crystal	symmetry	case	functional	remark	result
InAlMo2O8	P-3m1	+1% biaxial strain in the (0001) plane, other dimensions held	r2SCAN	-	lowest optical phonon at the zone centre (negative if imaginary) 28.12 cm⁻¹; mean electronic relative permittivity 3.442; long-wavelength refractive index (mean over directions) 1.855; birefringence (extraordinary less ordinary index) -0.090
Zr6Cr3IrPt2	Cmmm	-	MS1	-	density of states within about 0.4 eV of the Fermi level 0.693 states/eV per atom; spin polarisation near the Fermi level -47.61 %; largest spin moment on one atom 1.422 μB
RuAl7	P2/m	-	HSE06	-	volume 15.3 Å³ per atom
Zn5S3Te2	C2	-3% uniaxial strain along [010]	HLE16	-	calculated smallest direct gap 2.578 eV
PbZn4SeTe4	I4/mmm	-	PET-MAD-S 1.6 (machine-learned potential)	-	energy of formation -0.31 eV per atom
tetragonal KN3	I4/mcm	-	HSE06+BSE	-	binding energy of the lowest direct exciton 3.027 eV; energy of the lowest bright exciton 4.898 eV
PtNiSi	P3m1	+3.6% strain applied along the [1-100] axis	PBEsol	-	density of states within about 0.2 eV of the Fermi level 0.429 states/eV per atom; Drude plasma energy (mean over directions) 5.322 eV; resistivity times mean free path, ρλ (mean over directions) 10.77 10⁻¹⁶ Ω m²; energy relative to the unstrained cell 8.607 meV/atom; uniaxial stress, positive in tension 5.451 GPa
Si6GeC5	P31m	+1.5% shear strain between [1-100] and [0001]	r2SCAN	-	calculated smallest direct gap 1.834 eV
MnWB4	Immm	-	PET-OMat-S (machine-learned potential)	-	volume 8.4 Å³ per atom
rock salt InAs	Fm-3m	+2% biaxial (001) strain at constant perpendicular cell length	PBEsol	-	lowest optical phonon at the zone centre (negative if imaginary) 94.47 cm⁻¹
HfSn2O6	P-31m	+1.2% strain applied along the [0001] axis	LDA	-	calculated band gap 2.93 eV
Ti3Ru	Immm	-	PBEsol	without LO-TO splitting	top optical phonon 289 cm⁻¹